Computed values

Q: What does HSE06 give for O interstitial near the amorphous SiO2/amorphous InGaZnO4 interface (1.2 Å into the amorphous InGaZnO4 from interface 1, bonded to 1 In + 1 O at charge +2, bonded to 2 Ga + 1 In at charge -2) (remark: one site in one model; includes a wider rearrangement of the stack; not converged with the cell's size; this method missed its lab check; includes rebonding)?
A: The vertical charge transition level above the VBM of amorphous InGaZnO4 (charge +2 → +1) is 3.15 eV, the reorganization energy in the final charge state, q = +2 → +1 is 2.04 eV and the mass-weighted displacement ΔQ between charge states +2 and +1 is 20.0 amu^½ Å.

Task: estimate the HSE06 result for near-interface N_O in an a-Al2O3/a-InGaZnO4 stack (site in the amorphous InGaZnO4 film, 1.8 Å off interface 2, bonds to 2 indium and 2 zinc) (remark: one site in one model; one charge is only metastable; the glass itself may hold the carrier; includes a wider rearrangement of the stack; not converged with the cell's size; an unsure charge correction; this method missed its lab check; includes rebonding).
Answer: vertical charge transition level above the VBM of amorphous InGaZnO4 (charge +3 → +4) 0.91 eV, reorganization energy in the final charge state, q = +3 → +4 1.79 eV and mass-weighted displacement ΔQ between charge states +4 and +3 7.6 amu^½ Å